| Crystal | Symmetry | Functional | Result |
|---|---|---|---|
| In5NiSc | P4/mmm | DFT (r2SCAN) | electrons per atom (filled shells, Sc 3d) 2.0; band centre from the Fermi level (filled shells, Sc 3d) -1.98 eV; electrons per atom (filled shells, Ni 3d) 8.9; band centre from the Fermi level (filled shells, Ni 3d) -2.14 eV; electrons per atom (filled shells, In 5s) 1.1; band centre from the Fermi level (filled shells, In 5s) -6.08 eV |
| Bi3GaBa | Pmn21 | r2SCAN+rVV10 | electrons per atom (filled shells, Ba 5p) 6.0; band centre from the Fermi level (filled shells, Ba 5p) -14.36 eV; electrons per atom (filled shells, Ga 4s) 1.4; band centre from the Fermi level (filled shells, Ga 4s) -6.20 eV; electrons per atom (filled shells, Ga 4p) 2.1; electrons per atom (filled shells, Bi 6s) 1.8 |
| La5Ge3 | P63/mcm | DFT (r2SCAN) | electrons per atom (filled shells, La 5d) 2.0; band centre from the Fermi level (filled shells, La 5d) -1.58 eV; electrons per atom (filled shells, La 4f) 0.1; band centre from the Fermi level (filled shells, La 4f) -1.19 eV; electrons per atom (filled shells, Ge 4s) 1.4; band centre from the Fermi level (filled shells, Ge 4s) -7.79 eV |
| Rb5GeP3 | Pnma | r2SCAN+rVV10 | electrons per atom (filled shells, Rb 4p) 6.0; band centre from the valence band top (filled shells, Rb 4p) -12.15 eV; electrons per atom (filled shells, Ge 4s) 1.3; band centre from the valence band top (filled shells, Ge 4s) -9.24 eV; electrons per atom (filled shells, Ge 4p) 2.6; electrons per atom (filled shells, P 3p) 4.4 |
| La7AsBr12 | R-3 | r2SCAN+rVV10 | electrons per atom (filled shells, La 5d) 1.9; band centre from the Fermi level (filled shells, La 5d) -3.25 eV; electrons per atom (filled shells, La 4f) 0.2; band centre from the Fermi level (filled shells, La 4f) -3.12 eV; electrons per atom (filled shells, As 4s) 1.3; band centre from the Fermi level (filled shells, As 4s) -10.65 eV |
| BiPd12Ca3 | P4/mmm | DFT (r2SCAN) | electrons per atom (filled shells, Pd 4d) 9.5; band centre from the Fermi level (filled shells, Pd 4d) -2.34 eV; electrons per atom (filled shells, Bi 6s) 1.8; band centre from the Fermi level (filled shells, Bi 6s) -11.14 eV; electrons per atom (filled shells, Bi 6p) 2.9; band centre from the Fermi level (filled shells, Bi 6p) -4.70 eV |
| Sn3CuNb12 | Pmmm | DFT (r2SCAN) | electrons per atom (filled shells, Sn 5p) 2.8; band centre from the Fermi level (filled shells, Sn 5p) -3.31 eV |
| Y2Pt3Al5 | Cmc21 | DFT (r2SCAN) | electrons per atom (filled shells, Y 4d) 2.2; band centre from the Fermi level (filled shells, Y 4d) -2.70 eV; electrons per atom (filled shells, Pt 5d) 9.0; band centre from the Fermi level (filled shells, Pt 5d) -4.04 eV; electrons per atom (filled shells, Al 3p) 2.2; band centre from the Fermi level (filled shells, Al 3p) -3.34 eV |
| RhFeZrHf | F-43m | DFT (r2SCAN) | electrons per atom (filled shells, Rh 4d) 8.2; band centre from the Fermi level (filled shells, Rh 4d) -3.44 eV |
| V3NbSe2S6 | Pmm2 | r2SCAN+rVV10 | electrons per atom (filled shells, Nb 4d) 4.0; electrons per atom (filled shells, V 3d) 3.8; band centre from the Fermi level (filled shells, V 3d) -2.43 eV; electrons per atom (filled shells, Se 4p) 4.3; band centre from the Fermi level (filled shells, Se 4p) -2.93 eV; electrons per atom (filled shells, S 3p) 4.4 |
| CsTlPuCl6 | Cc | r2SCAN+U | electrons per atom (filled shells, Pu 5f) 4.8; band centre from the valence band top (filled shells, Pu 5f) -1.49 eV; electrons per atom (filled shells, Cl 3p) 5.4; band centre from the valence band top (filled shells, Cl 3p) -1.42 eV |
| Ti4Cu3O12 | Im-3 | DFT (r2SCAN) | electrons per atom (filled shells, Cu 3d) 9.1; band centre from the Fermi level (filled shells, Cu 3d) -3.27 eV; electrons per atom (filled shells, Ti 3d) 1.9; band centre from the Fermi level (filled shells, Ti 3d) -4.24 eV; electrons per atom (filled shells, O 2p) 4.9; band centre from the Fermi level (filled shells, O 2p) -3.65 eV |
| TaVSn | I4mm | DFT (r2SCAN) | electrons per atom (filled shells, Sn 5p) 2.9; band centre from the Fermi level (filled shells, Sn 5p) -3.80 eV |
| W3FeLi4O12 | P2 | r2SCAN+U | electrons per atom (filled shells, Fe 3d) 6.2; band centre from the valence band top (filled shells, Fe 3d) -3.45 eV; electrons per atom (filled shells, W 5d) 3.0; band centre from the valence band top (filled shells, W 5d) -5.91 eV; electrons per atom (filled shells, O 2p) 5.0; band centre from the valence band top (filled shells, O 2p) -4.17 eV |
| hexagonal DyH3 | - | DFT (r2SCAN) | electrons per atom (filled shells, Dy 5d) 2.0; band centre from the Fermi level (filled shells, Dy 5d) -3.81 eV; electrons per atom (filled shells, H 1s) 1.2; band centre from the Fermi level (filled shells, H 1s) -4.07 eV |
| Zr8ON2 | C2/m | DFT (r2SCAN) | electrons per atom (filled shells, Zr 4d) 2.9; band centre from the Fermi level (filled shells, Zr 4d) -1.77 eV; electrons per atom (filled shells, O 2p) 4.8; band centre from the Fermi level (filled shells, O 2p) -7.08 eV; electrons per atom (filled shells, N 2p) 4.1; band centre from the Fermi level (filled shells, N 2p) -4.74 eV |